We ran r²SCAN+rVV10 on Cs2SrSnBr6 (#87) and found that its density is 4.04 g/cm³, its energy above competing phases is 26 meV/atom and its cohesive energy is 3.39 eV/atom.